DFT results

According to r2SCAN, an O atom (bonded to 1 In, 1 Ga and 1 Zn; to 2 In, 1 Ga and 1 Zn without the defect; 3.84 Å from the defect) at an O vacancy holding two H (charge 0; as two H on metals; the missing O was bonded to 2 Ga and 1 Zn; nearest metals Zn at 1.8 Å, Ga at 2.0 Å, Ga at 2.2 Å, In at 3.6 Å and Zn at 3.7 Å) in amorphous InGaZnO4 (cooled at 270 K/ps) (remark: such values missed their lab check; a learned potential made the glass; includes a lasting rearrangement of the glass; the sign means little, as η is near 1) has a C_Q (e²qQ/h) of ¹⁷O of -2.65 MHz and a η (EFG) of 0.92.